Within PBEsol, Sn2GeSi2 [C2/m, No. 12] is found to have a shortest distance between two atoms other than H of 2.355 Å.
Within HSE06, GeSi5 [P2/c, No. 13] is found to have a shortest distance between two atoms other than H of 2.355 Å.
SiGe [P2_1/m, No. 11] was studied in HSE06, where its shortest distance between two atoms other than H equals 2.367 Å.
Within HSE06, Ge2Si5 [C2/m, No. 12] is found to have a shortest distance between two atoms other than H of 2.354 Å.